Computed values

compound; symmetry; system; method; remark; electron band mass [m0]
triclinic C16H2Br2F10N4; P-1; at 2 GPa; rVV10; doubtful; 4.66